First-principles data

compound & system & method & remark & result \\
\hline
an isolated pair of neutral N and Fe atoms & lowest electronic state found, positive if the Fe end is positive & scalar-relativistic r2SCAN & - & dipole moment function μ(R) at R = 0.9 Å -2.21 D; dipole moment function μ(R) at R = 1 Å -1.36 D; dipole moment function μ(R) at R = 1.1 Å -0.44 D; dipole moment function μ(R) at R = 1.2 Å 0.47 D; dipole moment function μ(R) at R = 1.3 Å 1.65 D; dipole moment function μ(R) at R = 1.4 Å 2.38 D \\
gaseous GaCl3(py) & name: trichloro(pyridine)gallium & ωB97M-V without VV10//ωB97X-D3(BJ) & - & net dipole moment 8.83 D \\
gaseous SiH2(OEt)2 & name: diethoxysilane & ωB97M-V without VV10//ωB97X-D3(BJ) & - & net dipole moment 1.25 D \\
pair of neutral Ca and Xe atoms in vacuum & lowest state found, positive when the dipole vector (− to +) points toward Xe & scalar-relativistic r2SCAN & - & dipole moment function μ(R) at R = 2 Å 1.32 D; dipole moment function μ(R) at R = 2.2 Å 2.56 D; dipole moment function μ(R) at R = 2.4 Å 3.44 D; dipole moment function μ(R) at R = 2.6 Å 3.90 D; dipole moment function μ(R) at R = 2.8 Å 3.98 D; dipole moment function μ(R) at R = 3 Å 3.75 D \\
gaseous N(CH3)3 & - & PBE0-D3(BJ) & - & molecular dipole 0.52 D; HOMO level -6.18 eV; calculated HOMO–LUMO energy gap 6.02 eV; zero-point energy, E_ZPE 316.0 kJ/mol; standard-state entropy at 298 K 287 J/(mol K) \\
gaseous WOBr2 & name: dibromooxotungsten & ωB97M-V without VV10//ωB97X-D3(BJ) & a ground state's spin is unsure & net dipole moment 0.82 D \\
gaseous SiHI & name: iodosilylene & ωB97M-V without VV10//ωB97X-D3(BJ) & - & net dipole moment 1.05 D \\
pair of neutral Ne and Pb atoms in vacuum & lowest state found, positive when the dipole vector (− to +) points toward Pb & scalar-relativistic r2SCAN & - & dipole moment function μ(R) at R = 0.25 Å -4.79 D; dipole moment function μ(R) at R = 0.3 Å -4.74 D; dipole moment function μ(R) at R = 0.35 Å -1.50 D; dipole moment function μ(R) at R = 0.4 Å -1.56 D; dipole moment function μ(R) at R = 0.45 Å -0.45 D; dipole moment function μ(R) at R = 0.5 Å 0.87 D \\